First-principles data

r2SCAN+rVV10 run on bare W(110) slab, Ti atom (in ClTi; bonded to Cl, and to 4 W of the surface) of the adsorbed product of the step TiCl2* → TiCl* + Cl* (earlier: TiCl4 dissociates at its bond to Cl, then the fragment gives Cl to the face), at a coverage of 0.88/nm² (remark: the product may have lower forms) finished: Ti–Cl bond length = 2.32 Å, distance from Ti to the nearest surface W atom = 2.58 Å, longest Ti–W bond length to the surface = 2.99 Å, height h above the top non-H atom of the adsorbate-free slab = 2.0 Å